GGA-PBEsol run on tetragonal TiVMnRu (space group P4mm) finished: ρ_calc = 8.255 g cm⁻³, average nearest-neighbor distance = 2.522 Å, unit cell dimension a = 2.941 Å, c-axis lattice parameter = 5.926 Å, ⟨d_NN⟩ (Ru site, 14-fold coordination) = 2.744 Å
optB88-vdW run on Sn2SiGe3 (space group P3m1) finished: calculated band gap E_g = 0.0 eV
GFN1-xTB (tight binding) run on monoclinic Ga6AlN2As5 (space group Cm) finished: incompressibility = 63 GPa
GGA-PBEsol run on 211 MAX phase Nb2AlC, (11-20)-plane biaxial strain: -0.8% finished: strain perpendicular to the (11-20) plane = 0.583 %
GGA-PBE run on rutile VO2 (space group P42/mnm), -1.2% uniaxial strain along [001] finished: D(E) averaged from about 0.2 eV below to about 0.2 eV above E_F = 0.455 states/eV per atom, spin polarisation near the Fermi level = 93.49 %, maximum local spin moment = 1.167 μ_B
SCAN run on hexagonal CdGa2SnO6 (space group P-6m2) finished: D(E) averaged from about 0.2 eV below to about 0.2 eV above E_F = 0.097 states/eV per atom
SevenNet-0+D3(BJ) (machine-learned potential) run on Cu2AlGaO4 (space group P-3m1) finished: lowest Γ-point phonon frequency excluding acoustic modes (imaginary reported as negative) = 47.75 cm-1
r2SCAN+D3(BJ) run on tetragonal LiOH (space group P4/nmm), (001)-plane biaxial strain: +1% finished: strain perpendicular to the (001) plane = -0.821 %
revPBE run on orthorhombic Li2PbHfSe4 (space group Pmm2) finished: calculated minimum direct band gap = 0.633 eV
GGA-PBE run on trigonal ordered Cd0.25Hg0.25Zn0.5S (space group P3m1) finished: electron effective mass = 0.11 m_e
GGA-PBE run on In6P5As (space group P3m1) finished: mean atomic volume = 27 Å³ per atom
GGA-PBEsol run on Hf2Zr3O10 (space group R-3m), at 2 GPa finished: relative change in volume ΔV/V_0 = -0.744 %